Computed values

methylated a-SiO2 (SiOCH model) with 2.8 Si-CH3 and 1.4 OH per nm², SiH2I2 adsorbed on a full inhibitor layer of (dimethylamino)trimethylsilane (bound by SiMe3(NMe2) + H* → SiC3H9* + C2H7N; 0.7 per nm²), 1.45 nm² surface unit cell, gas-phase pressure of 10 Pa
functional: transition-state theory on rev-vdW-DF2//r2SCAN+rVV10
remark: not checked against measurements; one patch of a glass that a learned potential made; the slab may have a lower form; with estimated vibrations
log10 of the equilibrium fractional coverage by the intact molecule at 400 °C, ignoring reactions: -10.3

clean tungsten (110) surface, Mo(CO)6 adsorbed on a full inhibitor layer of benzotriazole (bound by benzotriazole → C6H5N3*; 2.0 per nm²), less one molecule per cell,, 1.48 nm² surface unit cell, gas-phase pressure of 10 Pa
functional: transition-state theory on rev-vdW-DF2//r2SCAN+rVV10
remark: not checked against measurements; with estimated vibrations
log10 of the equilibrium fractional coverage by the intact molecule at 250 °C, ignoring reactions: -11.3